DFT results

## CdCu<sub>2</sub>S<sub>2</sub>SiTe<sub>2</sub>(1 0 0) surface (space group C2, No. 5)
the study of adsorption in HSE06+D4 (starting from r²SCAN's structures) results
hydrogen adsorption energy E<sub>ads</sub> at the HSE06-D4 level: 1.35 eV

## δ-AuSn(10-10) surface (space group P6<sub>3</sub>/mmc, No. 194)
the study of adsorption in HSE06+D4 (starting from r²SCAN's structures) results
hydrogen adsorption energy E<sub>ads</sub> at the HSE06-D4 level: 0.10 eV